Simulation summary

(0001) surface of α-quartz (SiO2) with 9.7 geminal silanol groups per nm², reacted atomic S (turned into HOS (with OH from the slab, on Si)), coverage 0.70 per nm² by r2SCAN on r2SCAN+rVV10 geometries (remark: other products may be lower) → shift of the vacuum level by the adsorbate (relative to the adsorbate-free surface) 0.08 eV
5-layer stack of InSe in AbbA CaaC AbbA BccB CaaC stacking, sites lettered from the bottom, anions in capitals by DFT (LDA) (remark: not checked against measurements; the LDA lacks long-range dispersion) → interlayer binding energy (per interface) 10.19 meV/Å²
Ni3 cluster adsorbed on clean TaC(100), lowest form found, unreacted with the surface by RPBE (remark: the same calculation in r2SCAN+rVV10 missed its lab check) → binding energy per atom against isolated adatoms (positive if bound) 0.56 eV, energy to detach one atom as an isolated adatom 0.77 eV, energy per atom relative to the bulk metal 0.58 eV, binding energy per atom against free atoms (positive if bound) 3.55 eV
oxidation of the Ge–Si bond in GeH(SiH3)2-SiH3 (a cluster model of SiGe) by aqueous H2O2 in the presence of HCl, 3 further explicit waters, etchant at 1 mol/L, its parts already together, one-step oxidation by B3LYP-D4/C-PCM (remark: this method missed its lab check; ωB97M-V's barriers for Ge and SiGe are far above those from measured etch rates) → Gibbs energy rise at 25 °C (between the two points that set ωB97M-V's barrier) 123.9 kJ/mol